## amorphous Co0.56Fe0.23B0.21
r2SCAN meta-GGA results
remark: a learned potential made the glass
mass per unit volume: 8.017 g/cm3
average coordination number: 12.1
avg. bond length: 2.416 angstrom
formation energy: 0.0143 eV atom⁻¹